First-principles data

According to DD-RSH-CAM, monoclinic CsRbScInO4 (P2/m) (using the CsRbTlInO4 cell parameters) has a theoretical band gap of 4.99 eV.